Computed values

Q: What does evGW@r2SCAN give for In2Hf2O7 (space group C2/m)?
A: The calculated E_gap is 4.81 eV.

Q: What does HSE06 hybrid DFT give for NbWMo2Si8 (space group Pmmm)?
A: The electronic density of states near the Fermi level (within about 0.4 eV) is 0.179 states/eV per atom.

Task: estimate the HSE06 hybrid DFT result for Ti2Zr2N3 (space group C2/m) (in the unit cell of Ti2V2N3).
Answer: calculated E_gap 0.00 eV

Task: estimate the HSE06 hybrid DFT result for LaAgGa2 (space group R-3m).
Answer: Debye characteristic temperature from elastic data 269.3 K

Task: estimate the r2SCAN-L result for Hf2TiV6Mn3 (space group Immm).
Answer: electronic density of states near the Fermi level (within about 0.4 eV) 1.040 states/eV per atom

Task: estimate the HSE06 hybrid DFT result for CaIrAl4Si2 (space group P4/mmm).
Answer: elastic constant C33 189.0 GPa, elastic constant C44 63.70 GPa, Poisson's ratio (Voigt–Reuss–Hill average) 0.263, longitudinal wave speed c_L in a polycrystal 6.245 km/s, S-wave velocity of the polycrystalline material 3.542 km/s and Debye characteristic temperature from elastic data 448.0 K

Q: What does r2SCAN meta-GGA give for Sc3Zr2TiCo6 (space group Cmmm) (remark: doubtful)?
A: The lattice parameter a is 4.436 Å, the length of lattice vector b is 13.31 Å, the unit cell dimension c is 6.315 Å, the density is 6.400 g/cm³, the ⟨d_NN⟩ is 2.670 Å and the shortest Ti–X distance (X in the first shell) is 2.641 Å.

Task: estimate the DFT (PBEsol) result for ordered CsNaSe0.5Te0.5 (space group P4mm).
Answer: relative permittivity ε_r (electronic contribution, averaged over directions) 4.373, static refractive index n(0) averaged over directions 2.091 and optical birefringence (extraordinary minus ordinary) -0.019

Task: estimate the PET-OMat-S (machine-learned potential) result for HfNiGe2 (space group P4/nmm).
Answer: elastic constant C44 85.87 GPa, Poisson's ratio (Voigt–Reuss–Hill average) 0.278, longitudinal wave speed c_L in a polycrystal 4.651 km/s, S-wave velocity of the polycrystalline material 2.579 km/s and Debye characteristic temperature from elastic data 339.4 K

Task: estimate the rMS-RPBEl result for KCa2InBr6 (space group R3) (in the unit cell of KSr2InBr6).
Answer: calculated direct gap E_g,dir 4.324 eV

Task: estimate the r2SCAN meta-GGA result for Zr2AlN (space group R-3m).
Answer: volume per atom 16.4 Å³ per atom

Task: estimate the MACE-MPA-0 (machine-learned potential) result for MgZrIrCo (space group F-43m) (+1.5% equibiaxial strain in (110)).
Answer: wavenumber of the lowest-lying optical phonon at the Brillouin zone centre (negative if imaginary) 153.1 1/cm